We ran optB88-vdW on Ti$_{2}$Mo$_{2}$Ge$_{3}$Si$_{5}$ (Amm2, #38) and found that its theoretical VBM–CBM gap is 0.0 eV.
Experimentally, unstrained TiO2 (rutile, P42/mnm) has a highest zone-centre phonon of 826 cm⁻¹ (B2g, highest Raman-active mode). When titanium dioxide (TiO$_{2}$) (Pnma, #62) (shear strain of +1.5% between the [100] and [001] directions) is calculated with GFN1-xTB (tight binding) (remark: doubtful: it relaxed to a cell whose proportions differ from the given one's by over 8%; without LO-TO splitting), the top zone-centre optical mode is 818 1/cm.
When a sheet of GeSe is calculated with r²SCAN+rVV10, the electron affinity is 3.3 eV.
We ran GFN1-xTB (tight binding) on SnGeSi$_{4}$N$_{8}$ (Pm, #6) and found that its frequency of the lowest Γ-point optical mode (negative values denote imaginary frequencies) is 90.63 1/cm.
As measured, FeAl (CsCl type, Pm-3m) at ambient pressure has a = 2.9 Å. As measured, FeAl (Pm-3m) at ambient pressure has a density of 5.6 g/cm³. When iron monoaluminide (FeAl) (Pm$\bar{3}$m, #221) (2.5 GPa) is calculated with DFT-PBEsol, the lattice parameter a is 2.833 Å, the mass per unit volume is 6.046 g/cm3, the average nearest-neighbour interatomic distance is 2.454 Å, the shortest Fe–X distance (X in the first shell) is 2.454 Å, the longest Fe bond length in the first coordination shell is 2.454 Å and the volumetric change is -1.266 %.
We ran DFT-PBEsol on SiGe (R3m, #160) (-1% biaxial strain parallel to (11$\bar{2}$0)) (remark: doubtful: the gap is so narrow that the bands may be inverted) and found that its reciprocal of the direction-averaged inverse hole effective mass is 0.134 m0.
We ran DFT-PBE on TaNbV (Imma) (-1.5% biaxial strain in the (001) plane) and found that its atomic volume is 17 Å3/atom.
We ran DFT-PBE on Ta$_{8}$Nb$_{2}$C$_{5}$ (C2/m, #12) (remark: doubtful: the average over energy may be far from the value at the Fermi level itself, and can even change the other way) and found that its electronic DOS in a window of about ±0.4 eV centered on the Fermi energy is 0.314 states/eV per atom.
When TiMoS$_{4}$ (P$\bar{6}$m2, #187) is calculated with PBE+D3(BJ), the atomic volume is 18 Å3/atom.
We ran PET-OMat-S+D3(BJ) (machine-learned potential) on Sc$_{2}$InAlN$_{4}$ (R$\bar{3}$m, #166) and found that its frequency of the lowest Γ-point optical mode (negative values denote imaginary frequencies) is 117.0 1/cm.
When KCdBi (P4/nmm) is calculated with DFT-PBEsol, the atomic volume is 33 Å3/atom.
When AlGaN$_{2}$ (P3m1, #156) is calculated with SevenNet-l3i5 (machine-learned potential), the bulk modulus B is 181 GPa.
In the lab, MgO (cubic, Fm-3m) shows a Young's modulus of 300 GPa (polycrystal, 293 K). In the lab, MgO (periclase, Fm-3m) shows a shear modulus of 130 GPa (298 K). When magnesium oxide (MgO) (F$\bar{4}$3m, #216) is calculated with WC, the shear modulus (VRH average) is 41.22 GPa, the Young's modulus (Voigt–Reuss–Hill average) is 110.2 GPa, the C$_{11}$ is 133.7 GPa, the C$_{12}$ is 101.6 GPa and the C$_{44}$ is 76.00 GPa.
When a freestanding sheet of SnPtS$_{2}$Se$_{2}$ (in-plane strain: -1.2%, biaxial) is calculated with HSEsol (remark: doubtful), the VBM depth below vacuum is 6.5 eV.
When HfZr$_{2}$TiS$_{8}$ (Pmm2, #25) is calculated with AM05 (remark: doubtful: it includes the strain energy of another functional's geometry), the formation energy per atom is -1.2 eV atom⁻¹.
When W$_{3}$TeO$_{12}$ (Pmm2, #25) is calculated with SevenNet-l3i5 (machine-learned potential) (remark: without LO-TO splitting), the top zone-centre optical mode is 987 1/cm.
We ran PET-MAD-S 1.6+D3(BJ) (machine-learned potential) on Co2GeSi (P21) (+2.4% uniaxial strain along [001]) and found that its energy difference ΔE with respect to the unstrained lattice is 4.655 meV per atom and its uniaxial stress (tension positive) is 5.357 GPa.
We ran DFT-PBEsol on a freestanding sheet of SnBiSbTe$_{4}$ (in-plane strain: -1.5%, biaxial) and found that its VBM depth below vacuum is 4.8 eV.
We ran DFT-PBE on Ga2S2Se (Imm2) (-1.2% biaxial strain in the (100) plane) and found that its longest Ga bond length in the first coordination shell is 2.371 Å and its lattice strain Δd/d$_{0}$ of the (100) planes is 0.257 %.
When InLiSe (P4/mmm, #123) is calculated with WC (remark: doubtful: it includes the strain energy of another functional's geometry), the formation energy per atom is -0.5 eV atom⁻¹.
When Ba$_{2}$CaWS$_{6}$ (I4/m, #87) (+3% biaxial strain parallel to (100)) is calculated with CHGNet 0.3.0+D3(BJ) (machine-learned potential), the energy difference ΔE with respect to the unstrained lattice is 6.112 meV per atom and the avg. in-plane stress (+ = tension) is 1.362 GPa.
We ran DFT-PBEsol on InMnO$_{3}$ (P6$_{3}$/mmc, #194) (remark: doubtful: it includes the strain energy of another functional's geometry) and found that its formation energy per atom is -1.6 eV atom⁻¹.
We ran WC on Ca$_{2}$Mn$_{3}$O$_{8}$ (C2/m, #12) and found that its net spin moment is 0.7 μB per atom.
We ran DFT-PBEsol on Ru$_{3}$Sb (Pm$\bar{3}$m, #221) (same cell size and shape as Ni$_{3}$Sb) and found that its electronic DOS in a window of about ±0.2 eV centered on the Fermi energy is 1.127 states/eV per atom, its shear modulus (VRH average) is 149.5 GPa, its Young's modulus (Voigt–Reuss–Hill average) is 411.8 GPa, its C$_{11}$ is 673.9 GPa, its C$_{12}$ is 505.5 GPa and its C$_{44}$ is 219.4 GPa.